First-principles data

Compound; Symmetry; Case; Functional; ¹³C Fermi contact term a [MHz]; ¹³C anisotropic hyperfine parameter b (A∥ = a + 2b) [MHz]; N↑ − N↓ in the atom's Voronoi cell [electrons]
4H-SiC; P63mc; P on Si's site next to a vacancy of Si, 4H polytype, charge -1, spin 1, on the hexagonal site of Si and the quasi-cubic site of Si, about Cs symmetry, nucleus: C with 3 Si at 1.82 to 1.83 Å, with the most spin, mean of 2 alike; PBEsol on HSE06 geometries; 47.5; 21.8; 0.510